Computed values

Calculations on Ti5Se4S2Cl8 in P-1 with r2SCAN+rVV10 yield a net magnetic moment of 0.00 μB per atom.
Calculations on VMgO3 in R-3 with DFT (PBEsol) yield a net magnetic moment of 0.20 μB per atom.